First-principles data

1. GaB4As3PSb (space group P1), -2.4% uniaxial strain parallel to [100]: SevenNet-l3i5 (machine-learned potential) strain energy 3.219 meV/atom, uniaxial stress σ (positive in tension) -2.757 GPa